| Crystal | Space group | Case | Functional | Remark | Result |
|---|---|---|---|---|---|
| CdSnWO6 | P42nm | neutral O vacancy (3-fold site), 36-atom cell | HSE06 | - | calculated largest eigenvalue gap in the neighborhood of the Fermi level 1.993 eV; calculated gap between the highest occupied and lowest unoccupied levels 1.993 eV |
| MgHf2C | No. 160 | Si atom occupying a C lattice site (Si_C), substituted fraction x = 1/7 | PET-OMAD-S (machine-learned potential) | - | energy of substitution 2.5 eV |
| Mo2CSi | No. 187 | neutral Si vacancy defect (Vac_Si), 36-atom supercell, elemental reference states | LDA | doubtful: it includes the strain energy of another functional's geometry | formation energy E_f 2.1 eV |
| Sr2AlO3H | No. 107 | Ga atom occupying an Al lattice site (Ga_Al), substituted fraction x = 1/9 | r²SCAN+SOC | doubtful: it includes the strain energy of another functional's geometry | energy of substitution 3.0 eV |